Calculated properties

When AgI (space group F-43m) (on the r2SCAN+rVV10 structure) is calculated with r²SCAN+rVV10 with independent particles and G0W0's gap, at 589 nm, the n is 2.16 and the birefringence magnitude is 0.000. In experiments on it, the refractive index is 2.22 (sphalerite, at 589 nm). In experiments on AgI (iodyrite, P63mc), the size of the birefringence is 0.01 (single crystal, at 589 nm).